Simulation summary

| crystal | case | theory | remark | transition-state energy referenced to the reactants at infinite separation [eV] | reaction barrier from the adsorbed state [eV] |
|---|---|---|---|---|---|
| a-SiO₂ slab with 4.1 surface OH per nm² | reaction [C11H19O2]* + Ru(tmm)(CO)3 → [C11H19O2]Ru(tmm)(CO)2* + CO (Ru(tmm)(CO)3 = tricarbonyl(trimethylenemethane)ruthenium) at a full inhibitor layer of 2,2,6,6-tetramethyl-3,5-heptanedione (enol) (bound by Hthd + OH* → C11H19O2* + H2O; 1.4 per nm²), less one molecule per cell,, lateral cell area: 1.45 nm² | ωB97M-V//r2SCAN+rVV10 | not checked against measurements; from a constrained structure, not a true saddle; one patch of a glass that a learned potential made; the slab has a lower form | 3.36 | 4.24 |